First-principles data

Formula  Symmetry  Case  Method  Result
BaCuZnSn  R3m  on the lattice of BaCuZnAl  GGA-PBEsol  lowest optical phonon at the zone centre (negative if imaginary) 59.92 cm⁻¹
AgAlSe2  P-4m2  +1.5% biaxial strain in the (001) plane, other dimensions held  r²SCAN  mean distance to the nearest neighbour 2.493 Å; shortest distance from Al to its first shell of neighbours 2.433 Å; longest distance from Al to its first shell of neighbours 2.433 Å